| Crystal | Symmetry | System | Method | Result |
|---|---|---|---|---|
| IrBiP | P21/c | (110) surface, 8.6 Å film | PBEsol | surface energy per unit area 1.4 J m⁻² |
| Fe₅CoPd₄ | Pmmm | - | PBEsol | E_form 0.0 eV/atom |